Calculated properties

crystal & space group & system & functional & result \\
\hline
Ag2PbSiS4 & I-42m & - & HSE06 & computed lowest direct bandgap 1.85 eV \\
tetragonal LaOF & P4/nmm & start: r²SCAN & G0W0 from r2SCAN & minimum direct G0W0 band gap (r2SCAN starting point) 7.86 eV; lowest direct bandgap relative to the fundamental bandgap (one-shot GW from r2SCAN) 0.36 eV \\